Calculated properties

compound & symmetry & method & result \\
\hline
NbMn2Ga5 & I4/mmm & r2SCAN + SOC & magnetocrystalline anisotropy constant 0.0096 MJ/m³; MCA energy 0.0035 meV per magnetic atom \\
Cr$_2$RhTe$_6$ & P$\bar{3}$1m, trigonal & r2SCAN + SOC & magnetocrystalline anisotropy constant 1.03 MJ/m³; MCA energy 0.74 meV per magnetic atom \\
FeNi$_4$Ga & C2/m, monoclinic & r2SCAN + SOC & magnetocrystalline anisotropy constant 0.0066 MJ/m³; MCA energy 0.0009 meV per magnetic atom \\
ScCoPdSn & F$\bar{4}$3m, cubic & r2SCAN + SOC & magnetocrystalline anisotropy constant 0.028 MJ/m³; MCA energy 0.012 meV per magnetic atom \\
Ti$_3$Mn$_2$Ru & P4/mmm, tetragonal & r2SCAN + SOC & magnetocrystalline anisotropy constant -0.14 MJ/m³; MCA energy -0.037 meV per magnetic atom \\
Rb2MnSc2Se6 & C2/m & r2SCAN + SOC & magnetocrystalline anisotropy constant 0.010 MJ/m³; MCA energy 0.019 meV per magnetic atom \\
Nb$_2$FeP & P2$_1$/m, monoclinic & r2SCAN + SOC & magnetocrystalline anisotropy constant 0.37 MJ/m³; MCA energy 0.14 meV per magnetic atom \\
ZrMnSb & Pnma & r2SCAN + SOC & magnetocrystalline anisotropy constant 0.33 MJ/m³; MCA energy 0.12 meV per magnetic atom \\
CoIr & Cm, monoclinic & r2SCAN + SOC & magnetocrystalline anisotropy constant 8.83 MJ/m³; MCA energy 1.4 meV per magnetic atom; anisotropy field 20 T; magnetic hardness parameter 3.05; upper bound on (BH)_max 238 kJ/m³ \\
Co$_2$Ga$_3$ & P$\bar{3}$m1, trigonal & r2SCAN + SOC & magnetocrystalline anisotropy constant -0.045 MJ/m³; MCA energy -0.0095 meV per magnetic atom \\
V2Ir3Pt & Cmmm & r2SCAN + SOC & magnetocrystalline anisotropy constant 2.41 MJ/m³; MCA energy 0.63 meV per magnetic atom; anisotropy field 29 T; magnetic hardness parameter 8.42; upper bound on (BH)_max 9 kJ/m³ \\
VFe$_4$Ir & C2/m, monoclinic & r2SCAN + SOC & magnetocrystalline anisotropy constant 3.54 MJ/m³; MCA energy 0.33 meV per magnetic atom; anisotropy field 6.0 T; magnetic hardness parameter 1.43; upper bound on (BH)_max 433 kJ/m³ \\
Mn$_2$NiPd$_5$ & I4/mmm, tetragonal & r2SCAN + SOC & magnetocrystalline anisotropy constant 0.29 MJ/m³; MCA energy 0.068 meV per magnetic atom; anisotropy field 0.70 T; magnetic hardness parameter 0.58; upper bound on (BH)_max 213 kJ/m³ \\
NiIr$_4$ & I4/m, tetragonal & r2SCAN + SOC & magnetocrystalline anisotropy constant -3.40 MJ/m³; MCA energy -1.4 meV per magnetic atom \\
Ti3CoAl3Ge2 & P-62m & r2SCAN + SOC & magnetocrystalline anisotropy constant -0.088 MJ/m³; MCA energy -0.074 meV per magnetic atom \\
SrVH2O & I4/mcm & r2SCAN + SOC & magnetocrystalline anisotropy constant -0.043 MJ/m³; MCA energy -0.015 meV per magnetic atom \\
ScFe2B6 & Immm & r2SCAN + SOC & magnetocrystalline anisotropy constant 0.065 MJ/m³; MCA energy 0.016 meV per magnetic atom \\
MnTi$_2$Te$_4$ & C2/m, monoclinic & r2SCAN + SOC & magnetocrystalline anisotropy constant 0.47 MJ/m³; MCA energy 0.18 meV per magnetic atom \\
V2Rh3Pd3 & Pmmm & r2SCAN + SOC & magnetocrystalline anisotropy constant 0.20 MJ/m³; MCA energy 0.046 meV per magnetic atom \\
CoTi$_4$S$_8$ & C2/m, monoclinic & r2SCAN + SOC & magnetocrystalline anisotropy constant 0.11 MJ/m³; MCA energy 0.15 meV per magnetic atom \\
Fe$_3$Ni$_3$Al$_2$ & Pmmm, orthorhombic & r2SCAN + SOC & magnetocrystalline anisotropy constant 0.38 MJ/m³; MCA energy 0.044 meV per magnetic atom; anisotropy field 0.80 T; magnetic hardness parameter 0.58; upper bound on (BH)_max 282 kJ/m³ \\
Y$_4$CoAg$_3$ & P4/mmm, tetragonal & r2SCAN + SOC & magnetocrystalline anisotropy constant -0.050 MJ/m³; MCA energy -0.057 meV per magnetic atom \\
Ni$_{13}$Pt$_3$ & Amm2, orthorhombic & r2SCAN + SOC & magnetocrystalline anisotropy constant 0.58 MJ/m³; MCA energy 0.051 meV per magnetic atom; anisotropy field 2.1 T; magnetic hardness parameter 1.22; upper bound on (BH)_max 97 kJ/m³ \\
Ti6NbCo5 & Immm & r2SCAN + SOC & magnetocrystalline anisotropy constant 0.0083 MJ/m³; MCA energy 0.0017 meV per magnetic atom \\
Hf$_5$Co$_4$Ru & P4/mmm, tetragonal & r2SCAN + SOC & magnetocrystalline anisotropy constant -0.078 MJ/m³; MCA energy -0.020 meV per magnetic atom \\
TiMn$_4$Pt$_{15}$ & P4/mmm, tetragonal & r2SCAN + SOC & magnetocrystalline anisotropy constant -0.80 MJ/m³; MCA energy -0.37 meV per magnetic atom \\
Co$_2$NiPt & Pmma, orthorhombic & r2SCAN + SOC & magnetocrystalline anisotropy constant 1.92 MJ/m³; MCA energy 0.19 meV per magnetic atom; anisotropy field 4.0 T; magnetic hardness parameter 1.28; upper bound on (BH)_max 290 kJ/m³ \\
WCrMn & Imma, orthorhombic & r2SCAN + SOC & magnetocrystalline anisotropy constant 7.46 MJ/m³; MCA energy 1.2 meV per magnetic atom \\
Sc$_4$ZrCo$_5$ & P4/mmm, tetragonal & r2SCAN + SOC & magnetocrystalline anisotropy constant 0.033 MJ/m³; MCA energy 0.0064 meV per magnetic atom \\
CoPt$_9$Cu$_2$ & P4/mmm, tetragonal & r2SCAN + SOC & magnetocrystalline anisotropy constant 0.23 MJ/m³; MCA energy 0.24 meV per magnetic atom \\
Fe8Ni2Ge & C2/m & r2SCAN + SOC & magnetocrystalline anisotropy constant 0.31 MJ/m³; MCA energy 0.025 meV per magnetic atom; anisotropy field 0.37 T; magnetic hardness parameter 0.30; upper bound on (BH)_max 507 kJ/m³ \\
HgMnS2 & R-3m & r2SCAN + SOC & magnetocrystalline anisotropy constant -0.032 MJ/m³; MCA energy -0.017 meV per magnetic atom \\